DFT results

CdCuGe (Ima2) by PET-MAD-S 1.6 (machine-learned potential) => K_0 89 GPa
Ti3NbC2 (Imm2) by PET-MAD-S 1.6 (machine-learned potential) => K_0 155 GPa